Calculated properties

crystal & case & functional & remark & final-state energy with products adsorbed, relative to reactants at infinite separation [eV] \\
\hline
amorphous HfO2 film surface with an areal OH density of 6.7/nm² & reaction O-H* + HfCl4 → O-HfCl3* + HCl at a full inhibitor layer of butyl(dimethylamino)dimethylsilane (bound by SiMe2(nBu)(NMe2) + H* → SiC6H15* + C2H7N; 2.5 per nm²), A = 1.19 nm² per cell & ωB97M-V//r²SCAN+rVV10 & not checked against measurements; one patch of a glass that a learned potential made; other bonds change too & 0.02 \\